With HSE06 ΔSCF on r²SCAN+rVV10 geometries, we obtain for a Cl atom (in C2H6ClSi; bonded to Si; accepting 2 H bonds from O) of the adsorbed product of the step O-H* + SiMe3Cl → O-SiMe2Cl* + CH4 on α-cristobalite SiO2(101) with 4.9 single silanols per nm² (coverage 0.61 per nm²) (remark: its lab check passed, but had no case like this; the product may have lower forms) a core-level Cl 2p3/2 binding energy (from the vacuum level of the adsorbate-free surface, calibrated to one measured line) of 205.88 eV.

Calculations on a Cl atom (bonded to Hf; one of 2 alike) of intact adsorbed HfCl4 on GaAs(110) (clean surface) (at a coverage of 0.74/nm²) with PBEsol ΔSCF on r²SCAN+rVV10 geometries (remark: its lab check passed, but had no case like this) yield a core-level Cl 2p3/2 binding energy (from the vacuum level of the adsorbate-free surface, calibrated to one measured line) of 203.79 eV.

With HSE06 ΔSCF on r²SCAN+rVV10 geometries, we obtain for a Cl atom (in Cl3Hf; bonded to Hf) of the adsorbed product of the step HfCl4 → HfCl3* + Cl* on clean wurtzite ZnO(10-10) (at a coverage of 0.75/nm²) (remark: its lab check passed, but had no case like this; the product may have lower forms) a core-level Cl 2p3/2 binding energy (from the vacuum level of the adsorbate-free surface, calibrated to one measured line) of 204.84 eV.

With r²SCAN ΔSCF on r²SCAN+rVV10 geometries, we obtain for a Cl atom (in Cl2Si; bonded to Si) of reacted SiCl4 (split into Cl2Si (on O and Ru) and 2 × Cl (on Ru)) on Ru(0001), with a quarter layer of O in hcp hollows (2×2) (coverage 0.99 per nm²) (remark: its lab check passed, but had no case like this; other products may be lower) a core-level Cl 2p3/2 binding energy (from the Fermi level, calibrated to one measured line) of 198.93 eV.

With r²SCAN ΔSCF on r²SCAN+rVV10 geometries, we obtain for a Cl atom (bonded to 2 Zr of the surface) of reacted SiHCl3 (split into Cl2HSi (on O and Zr) and Cl (on Zr)) on ZrO2(-111) (monoclinic, clean surface) (at a coverage of 0.75/nm²) (remark: its lab check passed, but had no case like this; other products may be lower) a core-level Cl 2p3/2 binding energy (from the vacuum level of the adsorbate-free surface, calibrated to one measured line) of 203.33 eV.

Calculations on a Cl atom (in Cl3Hf; bonded to Hf, and to Hf of the surface; one of 2 alike) of the adsorbed product of the step HfCl4 → HfCl3* + Cl* on bare monoclinic HfO2(-111) (coverage 0.76 per nm²) with r²SCAN ΔSCF on r²SCAN+rVV10 geometries (remark: its lab check passed, but had no case like this; the product may have lower forms) yield a core-level Cl 2p3/2 binding energy (from the vacuum level of the adsorbate-free surface, calibrated to one measured line) of 203.94 eV.

With r²SCAN ΔSCF on r²SCAN+rVV10 geometries, we obtain for a Cl atom (bonded to 3 Mo of the surface) of the adsorbed product of the step MoCl5 → MoCl4* + Cl* on bare Mo(110) (coverage 0.89 per nm²) (remark: its lab check passed, but had no case like this; the product may have lower forms) a core-level Cl 2p3/2 binding energy (from the Fermi level, calibrated to one measured line) of 199.33 eV.

With r²SCAN ΔSCF on r²SCAN+rVV10 geometries, we obtain for a Cl atom (bonded to Mo; accepting 2 H bonds from O; one of 4 alike) of intact adsorbed MoOCl4 on OH-terminated amorphous Al2O3 (7.2 OH nm⁻²) (at a coverage of 0.90/nm²) (remark: its lab check passed, but had no case like this; one small patch, and a learned potential made the glass; the surface is metastable, as it has a lower form; less sure, as electrons probably drifted into a level that the hole pulls down) a core-level Cl 2p3/2 binding energy (from the vacuum level of the adsorbate-free surface, calibrated to one measured line) of 204.18 eV.

Calculations on a Cl atom (in BCl2; bonded to B, and to Si of the surface) of reacted BCl3 (split into BCl2 (on N and Si) and Cl (on Si)) on beta-Si3N4 (0001) (clean surface) (at a coverage of 0.67/nm²) with HSE06 ΔSCF on r²SCAN+rVV10 geometries (remark: its lab check passed, but had no case like this; the surface is metastable, as it has a lower form; other products may be lower) yield a core-level Cl 2p3/2 binding energy (from the vacuum level of the adsorbate-free surface, calibrated to one measured line) of 206.91 eV.

With RPBE ΔSCF on r²SCAN+rVV10 geometries, we obtain for a Cl atom (bonded to S; one of 2 alike) of gaseous sulfuryl chloride (SO2Cl2) (isolated molecule) a core-level Cl 2p3/2 binding energy (from the vacuum level, calibrated to one measured line) of 207.17 eV and a core-level Cl 2p3/2 binding-energy shift (relative to Cl bonded to H in gaseous HCl) of -0.22 eV.

Calculations on a Cl atom (bonded to Mo, and to Ir of the surface; Cl-Mo 2.41 Å, Cl-surface Ir 2.39 Å; one of 2 alike) of intact adsorbed MoCl5 on pristine iridium (111) substrate (at a coverage of 0.98/nm²) with PBEsol ΔSCF on r²SCAN+rVV10 geometries (remark: its lab check passed, but had no case like this; may be in another magnetic state) yield a core-level Cl 2p3/2 binding energy (from the Fermi level, calibrated to one measured line) of 198.44 eV.

Calculations on a Cl atom (in Cl2Si; bonded to Si) of reacted Si2Cl6 (split into ClSi (on W), Cl2Si (on W) and 3 × Cl (on W)) on pristine tungsten (110) substrate (at a coverage of 0.88/nm²) with PBEsol ΔSCF on r²SCAN+rVV10 geometries (remark: its lab check passed, but had no case like this; other products may be lower) yield a core-level Cl 2p3/2 binding energy (from the Fermi level, calibrated to one measured line) of 198.91 eV.

With PBEsol ΔSCF on r²SCAN+rVV10 geometries, we obtain for a Cl atom (in Cl4Ta; bonded to Ta) of reacted TaCl5 (split into Cl4Ta (on In and O) and Cl (on Ga)) on OH-terminated amorphous InGaZnO4 (6.9 OH nm⁻²) (at a coverage of 0.86/nm²) (remark: its lab check passed, but had no case like this; one small patch, and a learned potential made the glass; the surface is metastable, as it has a lower form; other products may be lower) a core-level Cl 2p3/2 binding energy (from the vacuum level of the adsorbate-free surface, calibrated to one measured line) of 202.97 eV.

Calculations on a Cl atom (bonded to Si, and to Ti of the surface) of intact adsorbed SiMe3Cl on clean C54 TiSi2(001) surface (at a coverage of 0.64/nm²) with r²SCAN ΔSCF on r²SCAN+rVV10 geometries (remark: its lab check passed, but had no case like this; the thin slab distorts; the surface is metastable, as it has a lower form; at best metastable, as a reacted form is lower) yield a core-level Cl 2p3/2 binding energy (from the Fermi level, calibrated to one measured line) of 200.79 eV.

With RPBE ΔSCF on r²SCAN+rVV10 geometries, we obtain for a Cl atom (bonded to Al, and to Al of the surface; one of 2 alike) of intact adsorbed AlMeCl2 on NiAl(110) (clean surface) (at a coverage of 1.08/nm²) (remark: its lab check passed, but had no case like this) a core-level Cl 2p3/2 binding energy (from the Fermi level, calibrated to one measured line) of 198.89 eV.

With r²SCAN ΔSCF on r²SCAN+rVV10 geometries, we obtain for a Cl atom (bonded to Si of the surface; one of 2 alike) of reacted SnCl4 (split into Cl2Sn (on Si) and 2 × Cl (on Si)) on bare Si(100), with buckled dimers (p(2×2)) (coverage 0.85 per nm²) (remark: its lab check passed, but had no case like this; other products may be lower) a core-level Cl 2p3/2 binding energy (from the vacuum level of the adsorbate-free surface, calibrated to one measured line) of 204.15 eV.

With HSE06 ΔSCF on r²SCAN+rVV10 geometries, we obtain for a Cl atom (bonded to Hf; one of 4 alike) of intact adsorbed HfCl4 on Si0.5Ge0.5(100)-(2×1), with one H on each dimer atom (coverage 0.82 per nm²) (remark: its lab check passed, but had no case like this; one random arrangement of the alloy) a core-level Cl 2p3/2 binding energy (from the vacuum level of the adsorbate-free surface, calibrated to one measured line) of 204.32 eV.

With RPBE ΔSCF on r²SCAN+rVV10 geometries, we obtain for a Cl atom (bonded to Hf) of intact adsorbed HfCl4 on pristine copper (111) substrate (at a coverage of 1.14/nm²) (remark: its lab check passed, but had no case like this) a core-level Cl 2p3/2 binding energy (from the Fermi level, calibrated to one measured line) of 198.51 eV.

Calculations on a Cl atom (bonded to Hf; one of 2 alike) of intact adsorbed HfCl4 on AlN(0001), with three F for every four top Al atoms (coverage 1.00 per nm²) with PBEsol ΔSCF on r²SCAN+rVV10 geometries (remark: its lab check passed, but had no case like this; the slab has an unscreened polarization field; the slab's own field lowers the top's lines by roughly 0.55 eV against the substrate's; a bond of the surface opens) yield a core-level Cl 2p3/2 binding energy (from the vacuum level of the adsorbate-free surface, calibrated to one measured line) of 204.86 eV.

With PBEsol ΔSCF on r²SCAN+rVV10 geometries, we obtain for a Cl atom (in Cl3Hf; bonded to Hf; accepting an H bond from N; one of 3 alike) of the adsorbed product of the step N-H* + HfCl4 → N-HfCl3* + HCl on GaN(10-10), with one NH2 on each top Ga and one H on each top N (coverage 1.01 per nm²) (remark: its lab check passed, but had no case like this; the product may have lower forms) a core-level Cl 2p3/2 binding energy (from the vacuum level of the adsorbate-free surface, calibrated to one measured line) of 202.75 eV.

With PBEsol ΔSCF on r²SCAN+rVV10 geometries, we obtain for a Cl atom (bonded to Si; one of 2 alike) of gaseous dichlorosilane (SiH2Cl2) (isolated molecule) a core-level Cl 2p3/2 binding energy (from the vacuum level, calibrated to one measured line) of 206.45 eV and a core-level Cl 2p3/2 binding-energy shift (relative to Cl bonded to H in gaseous HCl) of -0.94 eV.

Calculations on a Cl atom (in Cl3MoO; bonded to Mo, and to Ni of the surface; one of 2 alike) of reacted MoOCl4 (split into Cl3MoO (on Ni and Si) and Cl (on Si)) on bare (010) surface of NiSi (space group Pnma, b < a and b < c) (at a coverage of 0.89/nm²) with PBEsol ΔSCF on r²SCAN+rVV10 geometries (remark: its lab check passed, but had no case like this; the thin slab distorts; the surface is metastable, as it has a lower form; other products may be lower) yield a core-level Cl 2p3/2 binding energy (from the Fermi level, calibrated to one measured line) of 198.22 eV.

Calculations on a Cl atom (bonded to Mo; one of 2 alike) of gaseous dichlorodioxomolybdenum (MoO2Cl2) (free molecule) with RPBE ΔSCF on r²SCAN+rVV10 geometries (remark: its lab check passed, but lacked some of these elements) yield a core-level Cl 2p3/2 binding energy (from the vacuum level, calibrated to one measured line) of 206.42 eV and a core-level Cl 2p3/2 binding-energy shift (relative to Cl bonded to H in gaseous HCl) of -0.96 eV.

With PBEsol ΔSCF on r²SCAN+rVV10 geometries, we obtain for a Cl atom (bonded to H, and to Ru of the surface) of intact adsorbed HCl on RuAl(110) (clean surface) (at a coverage of 1.00/nm²) (remark: its lab check passed, but had no case like this; at best metastable, as a reacted form is lower) a core-level Cl 2p3/2 binding energy (from the Fermi level, calibrated to one measured line) of 200.63 eV.

Calculations on a Cl atom (bonded to Si, and to Rh of the surface; one of 3 alike) of intact adsorbed SiCl4 on pristine rhodium (111) substrate (at a coverage of 1.01/nm²) with r²SCAN ΔSCF on r²SCAN+rVV10 geometries (remark: its lab check passed, but had no case like this; at best metastable, as a reacted form is lower) yield a core-level Cl 2p3/2 binding energy (from the Fermi level, calibrated to one measured line) of 200.50 eV.

With RPBE ΔSCF on r²SCAN+rVV10 geometries, we obtain for a Cl atom (bonded to In) of intact adsorbed InCl3 on Si-terminated bare CoSi2(111) surface (outermost trilayer Si-Co-Si) (at a coverage of 0.91/nm²) (remark: its lab check passed, but had no case like this; at best metastable, as a reacted form is lower; a charge-transfer final state, so the main line may lie higher) a core-level Cl 2p3/2 binding energy (from the Fermi level, calibrated to one measured line) of 198.28 eV.

With RPBE ΔSCF on r²SCAN+rVV10 geometries, we obtain for a Cl atom (bonded to 3 Ta of the surface; Cl-surface Ta 2.52 to 2.72 Å) of reacted AlCl3 (split into Al (on Ta) and 3 × Cl (on Ta)) on pristine tantalum (110) substrate (at a coverage of 0.81/nm²) (remark: its lab check passed, but had no case like this; other products may be lower) a core-level Cl 2p3/2 binding energy (from the Fermi level, calibrated to one measured line) of 199.91 eV.

With RPBE ΔSCF on r²SCAN+rVV10 geometries, we obtain for a Cl atom (bonded to Si; one of 6 alike) of gaseous hexachlorodisilane (Si2Cl6) (free molecule) a core-level Cl 2p3/2 binding energy (from the vacuum level, calibrated to one measured line) of 206.33 eV and a core-level Cl 2p3/2 binding-energy shift (relative to Cl bonded to H in gaseous HCl) of -1.06 eV.